Simulation summary

Calculations on a surface Ti atom (bonded to 5 N, and to 2 C of the adsorbate; 0.3 Å above the adsorbate-free surface's top heavy atom) beside intact adsorbed tricarbonyl(2,3-dimethylbutadiene)ruthenium on bare, unpassivated (100) TiN (coverage 0.86 per nm²) with r2SCAN on r2SCAN+rVV10 geometries yield a net Bader charge of the titanium atom in the ground state of 1.82 e and a Bader charge on Ti in the core-hole state, including the charge of the hole of 1.45 e.
With DFT-HSE06, we obtain for the magnesium-hydrogen pair (Mg<sub>Si</sub>–H<sub>i</sub>) in β-N<sub>4</sub>Si<sub>3</sub> (charge 0, spin 1/2, about Cs symmetry, nucleus: Si with 4 N at 1.71 to 1.73 Å, 1.73 Å from the atom with the most spin) (remark: the isotropic part lacks core polarization) an isotropic HFCC of ²⁹Si of 26.1 MHz and an axial spin-dipolar term b of the ²⁹Si A-tensor (A∥ = a<sub>iso</sub> + 2b) of 0.40 MHz.
Calculations on the reaction Si-H* + SiPh(OMe)3 → Si-SiPh(OMe)2* + MeOH (ligand exchange on a hydrogen-ended surface) on Si(100)-(2×1):H, one H per surface dimer atom (1.18 nm² cell) with rev-vdW-DF2//r2SCAN+rVV10 (remark: not checked against measurements) yield an activation energy from the adsorbed state of 1.79 eV, a ΔE‡ measured from the infinitely separated reactants of 1.27 eV, a reverse activation energy from the adsorbed products of 1.09 eV and a ΔE‡_overall, largest rise from any state to a subsequent one, desorption step included of 1.79 eV.
With transition-state theory with Eckart tunneling on PW6B95-D3(BJ)//ωB97X-D3(BJ) (ωB97X-V for some structures), we obtain for the gas-phase addition pathway from MoOF<sub>4</sub> + NH<sub>3</sub> to Mo(NH<sub>2</sub>)(OH)F<sub>4</sub> (remark: not checked against measurements; may be far slower at low pressure) a base-10 logarithm of the limiting high-pressure rate constant k<sub>∞</sub> in cm³ molecule⁻¹ s⁻¹ at 100 °C of -33.5, a base-10 logarithm of the limiting high-pressure rate constant k<sub>∞</sub> in cm³ molecule⁻¹ s⁻¹ at 200 °C of -29.3, a base-10 logarithm of the limiting high-pressure rate constant k<sub>∞</sub> in cm³ molecule⁻¹ s⁻¹ at 300 °C of -26.4 and a base-10 logarithm of the limiting high-pressure rate constant k<sub>∞</sub> in cm³ molecule⁻¹ s⁻¹ at 400 °C of -24.4.
With ωB97M-V/C-PCM//B3LYP-D4 with no outer waters, we obtain for the displacement of 2 H<sub>2</sub>O from aqueous [Ru(H<sub>2</sub>O)<sub>6</sub>]³⁺ by one C<sub>5</sub>HF<sub>6</sub>O<sub>2</sub>⁻ anion to form [Ru(C<sub>5</sub>HF<sub>6</sub>O<sub>2</sub>)(H<sub>2</sub>O)<sub>4</sub>]²⁺ (ligand, in any protonation state: hexafluoroacetylacetonate) (remark: the same calculation in ωB97M-V/SMD missed its lab check) a log₁₀ K<sub>bind</sub> (25 °C) of 21.7.
With HSE06 on r2SCAN geometries, we obtain for an O atom (bonded to 3 In and 1 Zn; 3.41 Å from the defect) at interstitial H (charge +1; as a hydroxyl; nearest metals Zn at 2.4 Å, In at 2.5 Å, Ga at 2.6 Å, Ga at 2.9 Å and In at 2.9 Å) in amorphous oxide with a metal composition of In:Ga:Zn = 3:1:2 (remark: such values missed their lab check; a learned potential made the glass; includes a lasting rearrangement of the glass) a ¹⁷O quadrupole coupling constant (C_Q) of -3.18 MHz.
With DFT-r2SCAN, we obtain for an O atom (bonded to 2 In, 1 Ga and 1 Zn; 3.86 Å from the defect) at interstitial H (charge +1; as a hydroxyl; nearest metals Ga at 2.4 Å, Zn at 2.4 Å, In at 3.1 Å, Ga at 3.3 Å and Ga at 3.3 Å) in amorphous InGaZnO<sub>4</sub> with a low mass density of 5.24 g cm⁻³ (remark: not checked against measurements; a learned potential made the glass; without the cell's charged background, about 0.2 eV higher per unit of positive charge; with the core hole its sign may differ) an O 1s binding energy shift in the initial-state approximation, relative to the O mean in the pristine film of 0.39 eV and an initial-state ΔBE(O 1s) vs. the same atom without the defect of 0.43 eV.
With harmonic transition-state theory on r2SCAN+rVV10//rev-vdW-DF2, we obtain for the reaction AlH2(N(CH3)3)* → AlH(N(CH3)3)* + H* on Al-terminated γ-TiAl(110) (remark: the same calculation in rev-vdW-DF2 missed its lab check on barriers; the slab's lower magnetic state isn't used) a 200 °C forward rate constant, log10(k/s⁻¹) of 11.2, a 300 °C forward rate constant, log10(k/s⁻¹) of 11.5, a 400 °C forward rate constant, log10(k/s⁻¹) of 11.7 and a log10 of the reverse rate constant in s⁻¹ at 300 °C, per site at unit coverages of 8.9.
Calculations on the reaction CHC(CF3)O* + O* → CC(CF3)O* + OH* on Rh(111) with harmonic transition-state theory on optB88-vdW//rev-vdW-DF2 (remark: the same calculation in rev-vdW-DF2 missed its lab check on barriers) yield a log₁₀(k<sub>1</sub>/s⁻¹), forward step, per site with θ = 1 for each adsorbed reactant, T = 200 °C of -1.1, a log₁₀(k<sub>1</sub>/s⁻¹), forward step, per site with θ = 1 for each adsorbed reactant, T = 300 °C of 1.4, a log₁₀(k<sub>1</sub>/s⁻¹), forward step, per site with θ = 1 for each adsorbed reactant, T = 400 °C of 3.2 and a log10 of the reverse rate constant in s⁻¹ at 300 °C, per site at unit coverages of 3.5.
Calculations on an O atom (bonded to 1 In, 1 Ga and 2 Zn; 3.85 Å from the defect) at interstitial H (charge -1; as a hydroxyl; nearest metals Zn at 2.6 Å, In at 2.7 Å, In at 2.7 Å, In at 2.8 Å and Zn at 3.0 Å) in amorphous oxide with a metal composition of In:Ga:Zn = 2:1:2 with DFT-r2SCAN (remark: not checked against measurements; a learned potential made the glass; metals trap two of the electrons, and in HSE06 such forms are almost never as stable as charge +1; includes a lasting rearrangement of the glass; without the cell's charged background, about 0.2 eV higher per unit of positive charge; with the core hole its sign may differ) yield an O 1s binding energy shift in the initial-state approximation, relative to the O mean in the pristine film of 0.41 eV and an initial-state ΔBE(O 1s) vs. the same atom without the defect of 0.03 eV.
Calculations on the gas-phase reaction NH2F → NHF + H with a collision-limit estimate on ωB97M-V//PBE0-D3(BJ) (remark: not checked against measurements) yield a log₁₀ of the upper-bound high-pressure-limit rate coefficient in s⁻¹ at 200 °C of -24.9, a log₁₀ of the upper-bound high-pressure-limit rate coefficient in s⁻¹ at 300 °C of -17.6 and a log₁₀ of the upper-bound high-pressure-limit rate coefficient in s⁻¹ at 400 °C of -12.5.
Calculations on SiCH3* + H* → CH4* + Si* on Ru(0001) with r2SCAN+rVV10//rev-vdW-DF2 (remark: the same calculation in rev-vdW-DF2 missed its lab check; only an estimate, as no saddle converged) yield an E<sub>TS</sub> − E<sub>IS</sub>, with the reactants adsorbed separately as the initial state of 2.36 eV.
Calculations on a titanium interstitial (Ti<sub>i</sub>) in cubic AsIn (F-43m) with r2SCAN+rVV10 with HSE06 band edges (remark: a lower state may be missing; a further charge may be stable; this method missed its lab check) yield a highest stable charge q of 3 e and a lowest stable net charge of 1 e.
With r2SCAN+rVV10, we obtain for an O atom (in OH; bonded to H, and to 2 Hf of the surface) of reacted H2O (split into OH (on Hf) and H (on O)) on HfO<sub>2</sub>(001) (monoclinic, clean surface) (coverage 0.95 per nm²) (remark: the surface is metastable, as it has a lower form; other products may be lower) an oxygen–hydrogen bond length of 0.96 Å, a smallest r(O–Hf) to a substrate atom of 2.13 Å, a longest O–Hf(surf) bond length of 2.21 Å and a vertical position with respect to the top non-H surface atom prior to adsorption of 0.2 Å.
With r2SCAN ΔSCF on r2SCAN+rVV10 geometries, we obtain for a surface O atom (bonded to 3 Mo, and to Si of the adsorbate; 0.1 Å above the adsorbate-free surface's top heavy atom) beside intact adsorbed SiF4 on Mo(110)-(2×1)-O (θ = 1/2, 3-fold hollow sites) (coverage 0.89 per nm²) (remark: its lab check passed, but had no case like this; partly dissociated, with a bond stretched by over 18%; at best metastable, as a reacted form is lower) an O 1s BE (vs. E<sub>F</sub>, one-point calibration to experiment) of 531.50 eV.
Calculations on an O atom (bonded to 1 In and 3 Zn; 3.06 Å from the defect) (the lower in coupling of 2 such) at an O vacancy (charge +2; the missing O was bonded to 1 In and 3 Zn; nearest metals In at 2.1 Å, Zn at 2.3 Å, Zn at 2.7 Å, Zn at 3.1 Å and Zn at 3.2 Å) in indium zinc oxide (amorphous, 1 In per 3 Zn) with HSE06 on r2SCAN geometries (remark: such values missed their lab check; a learned potential made the glass) yield a ¹⁷O quadrupole coupling constant (C_Q) of -2.26 MHz.